PBEsol predicts that diffusion of the interstitial O along the coincidence interface of C54 TiSi2(001) with Si-terminated 3C-SiC(111) (lattice-matched with 3:7 surface cells at a relative rotation of 10.7°, SiC lattice strained 1.6% and 1%, lattice parameters ordered a < b < c) (remark: the same calculation in r2SCAN missed its lab check; an idealized interface) has a segregation energy referenced to the identical defect in bulk TiSi2 (negative values favor segregation) of -2.21 eV.